K4AuCuAs2 [C2/m] by MACE-MPA-0 (machine-learned potential) → shear modulus (Hill average) 11.04 GPa, Young's modulus (Hill average) 28.40 GPa, Poisson's ratio (Hill average) 0.286, longitudinal speed of sound in a polycrystal 3.025 km/s, transverse speed of sound in a polycrystal 1.654 km/s, elastic Debye temperature 178.4 K
chalcopyrite ZnSiP2 [I-42d] by HSE12s → shear modulus (Hill average) 58.84 GPa, Young's modulus (Hill average) 145.9 GPa, elastic constant C11 148.9 GPa, elastic constant C12 61.77 GPa, elastic constant C13 68.35 GPa, elastic constant C33 146.2 GPa
Sc3In2Ga2N7 [R3m] by DFT (PBEsol) → shear modulus (Hill average) 103.1 GPa, Young's modulus (Hill average) 264.8 GPa, elastic constant C11 384.0 GPa, elastic constant C12 138.0 GPa
Cu2Pd3O8 [Imm2] by DFT (PBEsol) (remark: doubtful: the cells may differ in a second way, such as a distortion that only some of them made, so their differences needn't come from the stated change) → shear modulus (Hill average) 46.29 GPa, Young's modulus (Hill average) 122.3 GPa
Sc5SbP3Se [Cm] by PET-OMat-S (machine-learned potential) → shear modulus (Hill average) 52.55 GPa, Young's modulus (Hill average) 130.2 GPa, highest zone-centre vibration of the computed cell 331.4 cm⁻¹, energy of mixing from Sc5Sb4Se and Sc5P4Se in the I4/m structure 38.89 meV/atom, Poisson's ratio (Hill average) 0.238, longitudinal speed of sound in a polycrystal 6.031 km/s
LiBa2AlS4 [P21/m] by PET-OMat-S (machine-learned potential) → shear modulus (Hill average) 20.33 GPa, Young's modulus (Hill average) 52.55 GPa, Poisson's ratio (Hill average) 0.292, longitudinal speed of sound in a polycrystal 4.404 km/s, transverse speed of sound in a polycrystal 2.385 km/s, elastic Debye temperature 269.7 K
YPdAs [Pnma] by DFT (PBEsol) → shear modulus (Hill average) 61.20 GPa, Young's modulus (Hill average) 157.3 GPa, Poisson's ratio (Hill average) 0.285, longitudinal speed of sound in a polycrystal 5.028 km/s, transverse speed of sound in a polycrystal 2.758 km/s, elastic Debye temperature 345.6 K
Hf4IrAs [P4/mcc] by PET-OMat-S (machine-learned potential) → shear modulus (Hill average) 57.23 GPa, Young's modulus (Hill average) 150.0 GPa, elastic constant C11 200.9 GPa, elastic constant C12 104.9 GPa, elastic constant C13 86.51 GPa, elastic constant C33 232.8 GPa
Y3PdIn2Al3 [P-62m] by PET-OMat-S (machine-learned potential) → shear modulus (Hill average) 49.66 GPa, Young's modulus (Hill average) 121.8 GPa, elastic constant C11 124.9 GPa, elastic constant C12 42.10 GPa, elastic constant C13 49.66 GPa, elastic constant C33 135.2 GPa
ScGa2AlN4 [Pm] by DFT (PBEsol) → shear modulus (Hill average) 78.00 GPa, Young's modulus (Hill average) 203.9 GPa, highest zone-centre vibration of the computed cell 695.4 cm⁻¹, Poisson's ratio (Hill average) 0.307, longitudinal speed of sound in a polycrystal 7.726 km/s, transverse speed of sound in a polycrystal 4.076 km/s
Sn4Se3S2 [Cm] by MACE-MPA-0 (machine-learned potential) → shear modulus (Hill average) 15.64 GPa, Young's modulus (Hill average) 41.59 GPa, highest zone-centre vibration of the computed cell 184.3 cm⁻¹, energy of mixing from Sn4S5 and Sn4Se5 in the I4/m structure 1.937 meV/atom, Poisson's ratio (Hill average) 0.330, longitudinal speed of sound in a polycrystal 3.398 km/s
Ca4MgAg [P4/mmm] by PET-OMAD-S (machine-learned potential) → shear modulus (Hill average) 13.03 GPa, Young's modulus (Hill average) 33.17 GPa, elastic constant C11 42.69 GPa, elastic constant C12 12.00 GPa, elastic constant C13 19.44 GPa, elastic constant C33 32.22 GPa
Sc3Ru2Ni [P4/mmm] by MACE-MPA-0 (machine-learned potential) → shear modulus (Hill average) 58.01 GPa, Young's modulus (Hill average) 151.4 GPa, elastic constant C11 252.9 GPa, elastic constant C12 70.33 GPa, elastic constant C13 74.92 GPa, elastic constant C33 221.2 GPa
WRh2 [Pnma] by PET-OMAD-S (machine-learned potential) → shear modulus (Hill average) 122.4 GPa, Young's modulus (Hill average) 322.2 GPa, Poisson's ratio (Hill average) 0.316, longitudinal speed of sound in a polycrystal 5.451 km/s, transverse speed of sound in a polycrystal 2.828 km/s, elastic Debye temperature 390.1 K
Sc3CoAu2 [P4/mmm] by PET-OMat-S (machine-learned potential) → shear modulus (Hill average) 40.98 GPa, Young's modulus (Hill average) 109.2 GPa, elastic constant C11 150.2 GPa, elastic constant C12 84.27 GPa, elastic constant C13 88.66 GPa, elastic constant C33 149.6 GPa
AgZnPS3O [P1] by SevenNet-l3i5 (machine-learned potential) → shear modulus (Hill average) 12.13 GPa, Young's modulus (Hill average) 31.95 GPa, highest zone-centre vibration of the computed cell 935.7 cm⁻¹, energy of mixing from AgZnPO4 and AgZnPS4 in the I-4 structure 12.36 meV/atom, Poisson's ratio (Hill average) 0.317, longitudinal speed of sound in a polycrystal 3.602 km/s
KAlSTe [I212121] by PET-OMAD-S (machine-learned potential) → shear modulus (Hill average) 9.48 GPa, Young's modulus (Hill average) 25.21 GPa, Poisson's ratio (Hill average) 0.330, longitudinal speed of sound in a polycrystal 3.468 km/s, transverse speed of sound in a polycrystal 1.746 km/s, elastic Debye temperature 187.3 K
Zr4As3N [Pm-3m] by PET-OMAD-S (machine-learned potential) → shear modulus (Hill average) 61.38 GPa, Young's modulus (Hill average) 160.4 GPa, highest zone-centre vibration of the computed cell 295.9 cm⁻¹, Poisson's ratio (Hill average) 0.307, longitudinal speed of sound in a polycrystal 5.619 km/s, transverse speed of sound in a polycrystal 2.967 km/s
PbSn5Te6 [C2/m] by DFT (PBEsol) → shear modulus (Hill average) 29.87 GPa, Young's modulus (Hill average) 73.84 GPa, Poisson's ratio (Hill average) 0.236, longitudinal speed of sound in a polycrystal 3.541 km/s, transverse speed of sound in a polycrystal 2.082 km/s, elastic Debye temperature 217.6 K
Ca2IrRhAl [Imm2] by PET-MAD-S 1.6 (machine-learned potential) → shear modulus (Hill average) 40.53 GPa, Young's modulus (Hill average) 104.8 GPa, Poisson's ratio (Hill average) 0.293, longitudinal speed of sound in a polycrystal 4.603 km/s, transverse speed of sound in a polycrystal 2.491 km/s, elastic Debye temperature 302.6 K
Co2AgCu4 [R3m] by EAM (force field) → shear modulus (Hill average) 34.90 GPa, Young's modulus (Hill average) 95.81 GPa, elastic constant C11 183.7 GPa, elastic constant C12 98.39 GPa, elastic constant C13 83.04 GPa, elastic constant C33 236.8 GPa
Sc3TiCo16Au4 [P-43m] by SevenNet-0 (machine-learned potential) → shear modulus (Hill average) 42.12 GPa, Young's modulus (Hill average) 116.6 GPa, highest zone-centre vibration of the computed cell 307.7 cm⁻¹, energy of mixing from TiCo4Au and ScCo4Au in the F-43m structure 0.832 meV/atom, Poisson's ratio (Hill average) 0.384, longitudinal speed of sound in a polycrystal 4.752 km/s
Zr3ScFeCo3 [C2/c] by MACE-MPA-0 (machine-learned potential) → shear modulus (Hill average) 47.77 GPa, Young's modulus (Hill average) 127.2 GPa, highest zone-centre vibration of the computed cell 225.7 cm⁻¹, energy of mixing from Sc4FeCo3 and Zr4FeCo3 in the I4/mmm structure -20.39 meV/atom, Poisson's ratio (Hill average) 0.332, longitudinal speed of sound in a polycrystal 5.141 km/s
Ba4Li3AgCu4As8 [I-42m] by SevenNet-0 (machine-learned potential) → shear modulus (Hill average) 22.43 GPa, Young's modulus (Hill average) 59.88 GPa, highest zone-centre vibration of the computed cell 312.6 cm⁻¹, energy of mixing from BaAgCuAs2 and BaLiCuAs2 in the P4/nmm structure -1.623 meV/atom, Poisson's ratio (Hill average) 0.335, longitudinal speed of sound in a polycrystal 3.899 km/s
SrRhPdP2 [I-4m2] by MACE-MPA-0 (machine-learned potential) → shear modulus (Hill average) 37.28 GPa, Young's modulus (Hill average) 99.47 GPa, elastic constant C11 142.0 GPa, elastic constant C12 65.86 GPa, elastic constant C13 83.22 GPa, elastic constant C33 155.1 GPa
CrMn2Ni5 [I4/mmm] by PET-OMat-S (machine-learned potential) → shear modulus (Hill average) 87.10 GPa, Young's modulus (Hill average) 224.5 GPa, elastic constant C11 325.1 GPa, elastic constant C12 63.99 GPa, elastic constant C13 139.7 GPa, elastic constant C33 259.9 GPa
Zn6S5Te [C2] by PET-OMAD-S (machine-learned potential) → shear modulus (Hill average) 31.96 GPa, Young's modulus (Hill average) 83.18 GPa, Poisson's ratio (Hill average) 0.301, longitudinal speed of sound in a polycrystal 4.948 km/s, transverse speed of sound in a polycrystal 2.638 km/s, elastic Debye temperature 320.6 K
ZnCdSnGeAs4 [P1] by MACE-MPA-0 (machine-learned potential) → shear modulus (Hill average) 19.81 GPa, Young's modulus (Hill average) 53.03 GPa, highest zone-centre vibration of the computed cell 237.2 cm⁻¹, energy of mixing from ZnCdGe2As4 and ZnCdSn2As4 in the P1 structure 4.053 meV/atom, Poisson's ratio (Hill average) 0.338, longitudinal speed of sound in a polycrystal 3.924 km/s
Y8GaSe4S3 [R-3m] by PET-OMAD-S (machine-learned potential) → shear modulus (Hill average) 38.82 GPa, Young's modulus (Hill average) 101.1 GPa, elastic constant C11 132.7 GPa, elastic constant C12 47.32 GPa, elastic constant C13 72.22 GPa, elastic constant C33 120.1 GPa
WC-type ZrSe by DFT (PBEsol) → shear modulus (Hill average) 80.55 GPa, Young's modulus (Hill average) 200.6 GPa, elastic constant C11 190.8 GPa, elastic constant C12 78.70 GPa, elastic constant C13 102.3 GPa, elastic constant C33 251.7 GPa
TaPt8 [I4/mmm] by PET-OMat-S (machine-learned potential) → shear modulus (Hill average) 80.92 GPa, Young's modulus (Hill average) 218.8 GPa, elastic constant C11 369.8 GPa, elastic constant C12 153.4 GPa, elastic constant C13 212.9 GPa, elastic constant C33 317.1 GPa
Na2AgTl3S6 [C2/m] by DFT (PBEsol) → shear modulus (Hill average) 23.03 GPa, Young's modulus (Hill average) 59.67 GPa, highest zone-centre vibration of the computed cell 252.7 cm⁻¹, Poisson's ratio (Hill average) 0.295, longitudinal speed of sound in a polycrystal 3.555 km/s, transverse speed of sound in a polycrystal 1.916 km/s